GGA-PBEsol run on LuCuCoP2 (space group I-4m2) finished: DOS near E_F (about ±0.2 eV) = 0.297 states/eV per atom
DFT-LDA run on Cs2KTiF6 (space group Fm-3m) finished: theoretical bandgap energy = 0.0 eV
r²SCAN run on MgCd2Sn2Se5 (space group R3m), R3m order with 20% unlike pairs finished: DOS near E_F (about ±0.4 eV) = 0.046 states/eV per atom
MS2 run on BaAu2Al2 (space group I4/mmm), at 0.5 GPa finished: DOS near E_F (about ±0.2 eV) = 0.647 states/eV per atom, relative enthalpy ΔH vs. the P4/nmm polymorph = 52.99 meV atom⁻¹